compound	system	functional	remark	magnitude of ΔE between the domains on either side of the wall [eV]
Si in place of Hf paired with a vacancy of O at the 180° domain wall on (100) in polar orthorhombic (Pca21) Hf0.5Zr0.5O2	with the tetragonal pattern reversed and the polar layers in register, cations ordered in planes that alternate along c, charge 0, defect at (0, 0, 0) and (0.25, -0.25, 0.25) of the non-polar parent's cell, 3-fold O site, one defect per 51 Å² of wall	PBEsol on r2SCAN+rVV10 geometries	not checked against measurements; the defect partly reverses its neighbours	0.025